At the PBEsol+DMFT at 600 K with U = 5.2 eV and a fixed double counting level, V2Pd3 (Immm) (u: 5.2, double counting: fixed, bands: pbesol, kelvin: 600) shows a magnetic-ion PDOS normalized to the total DOS at the poorer DMFT gap edge (0 when the gap is absent or determined by a wide band) of 0.00 %.
According to r²SCAN, Li₄OCl₂ (I4/mmm) has a G of 29 GPa and a modulus of elasticity of 72 GPa.
According to r2SCAN+U, Cd₂MnO₄ (Pbam) has a bulk modulus of 167 GPa.
According to PET-MAD, harmonic, on a structure that the potential relaxed and DFT didn't, InHfSbS5 (P21/m) has a minimum optical mode frequency at Γ from a machine-learning force field (MLFF, imaginary modes negative) of 12 cm-1, a highest Γ-point phonon frequency without LO-TO splitting (machine-learning potential) of 332 cm-1, a lowest phonon frequency at cell-doubling wavevectors from a machine-learning potential (negative if imaginary) of 6 cm-1 and a maximum phonon frequency (machine-learning potential) of 336 cm-1.
At the r²SCAN level, Sc₂Fe₃Si₃ (Im3̄m) shows a crystallographic density D_x of 4.56 g/cm^3, a decomposition energy ΔE_d (compound minus competing phases) of 215 meV per atom, a cohesive energy E_c of 4.87 eV atom⁻¹ and a DOS(E_F) of 0.52 per eV per atom.
According to r²SCAN, LaV₂Ag (Cmmm) has a crystallographic density D_x of 6.71 g/cm^3, a decomposition energy ΔE_d (compound minus competing phases) of 263 meV per atom, a cohesive energy E_c of 3.91 eV atom⁻¹ and a DOS(E_F) of 0.67 per eV per atom.
At the r2SCAN+rVV10 level, TlAgHgTe2 (Pnma) shows a net magnetic moment μ of 0.00 Bohr magnetons per atom.
At the r2SCAN+rVV10 level, Mn₂Sc₂Se₅ (C2/m) shows a formation enthalpy of -1.48 eV atom⁻¹.
According to r2SCAN+rVV10, CaPbCdSnTe₄ (Pmmm) has an average volume per atom of 31.5 Å³/atom.
According to r²SCAN, AlTa3N6 (Pna21) has a formation enthalpy of -1.25 eV atom⁻¹.
According to r2SCAN+rVV10, Nb₂Ni₃P₄ (Cmce) has a calculated band gap of 0.00 eV.
According to r²SCAN, Hf₃Cr₃Si₃H₂ (Pmmn) has a maximum local moment m_max of 2.61 μ_B, a magnetic polarization J of 0.00 T and a magnitude of the spin polarisation P at the Fermi energy of 0.00 %.
According to r²SCAN, the W5Si3-type Cr₅Si₃(001) surface has a surface energy per unit area of 1.84 J/m².
At the r²SCAN level, Ba₃RuO₅ (Pnma) shows an average volume per atom of 17.8 Å³/atom.
According to r²SCAN, Ba2Al2Te5 (R-3m) has a calculated band gap of 0.40 eV.
According to r2SCAN+U, HgNi₄O₅ (R3̄m) has a net magnetic moment μ of 0.00 Bohr magnetons per atom.